[PBEsol ΔSCF on r²SCAN+rVV10 geometries] non-crystalline SiO2 carrying 4.1 Si-CH3 terminations per nm² of surface, C atom (in a molecule with no bond to the surface; bonded to 3 H and C; one of 4 alike) of intact adsorbed SiH2(NEt2)2, surface coverage 0.69 nm⁻² (remark: its lab check passed, but had no case like this; one small patch, and a learned potential made the glass): C 1s XPS binding energy referred to the vacuum level of the surface before adsorption and calibrated to a single measured peak = 289.08 eV